DFT (r2SCAN) run on Cr1 Nb1(110) slab (space group Pm-3m), 6.5 Å thick layer finished: workfunction = 4.46 eV
optPBE-vdW run on Ta4 Ti4 W3(100) slab (space group C2/m), 14.4 Å thick layer finished: workfunction = 3.70 eV
DFT (r2SCAN) run on Co2PtTe6 (space group P-31m), (11-20) surface, 13.4 Å film finished: workfunction = 5.18 eV
HSE12 run on TiTa (space group Cmmm), (100) surface, 4.6 Å film finished: workfunction = 4.59 eV
DFT-PBEsol run on YPdAs2 (space group P4/nmm), (101) surface, 11.1 Å film finished: workfunction = 4.61 eV
hybrid DFT (HSE06) run on Ag2 Cu5(11-20) slab (space group R-3m), 4.0 Å thick layer finished: workfunction = 4.18 eV
DFT-PBEsol run on PdAu (space group Pmma), (100) surface, 9.3 Å film finished: workfunction = 5.41 eV
DFT (r2SCAN) run on Hf1 Se1 Te3 Zr1 (space group Cm), 2D slab, number of layers: 1 finished: workfunction = 4.87 eV
r2SCAN+SOC run on MnP-type WP (space group Pnma), (010) surface, 6.5 Å film finished: workfunction = 4.65 eV
PBEsol+D3(BJ) run on Ga2 Mg1(110) slab (space group I4/mmm), 10.7 Å thick layer finished: workfunction = 3.84 eV
rVV10 run on Al1 B7 N4 P4 (space group Cm), 2D slab, number of layers: 1 (remark: doubtful: the k-mesh, or the interpolation on it, may be too coarse) finished: workfunction = 5.25 eV
hybrid DFT (HSE06) run on Nb1 O4 Sr2(100) slab (space group I4/mmm), 6.0 Å thick layer finished: workfunction = 2.14 eV
DFT (LDA) run on Sn2 Te3 (space group Pnma), 2D slab, 2-layer slab finished: workfunction = 4.90 eV
DFT (r2SCAN) run on Ir1 O1 Y3(100) slab (space group Cmcm), 5.5 Å thick layer finished: workfunction = 3.14 eV
hybrid DFT (HSE06) run on Pd5 Sn1(110) slab (space group Cmme), 6.8 Å thick layer finished: workfunction = 4.99 eV
r2SCAN+SOC run on Ag1 Al5(10-10) slab (space group P-3m1), 7.4 Å thick layer finished: workfunction = 4.25 eV